Formula & Symmetry & Theory & Remark & Incompressibility [GPa] \\
\hline
NaGaSn & P63/mmc & SevenNet-l3i5 (machine-learned potential) & doubtful: it relaxed to a cell whose proportions differ from the given one's by over 8% & 22 \\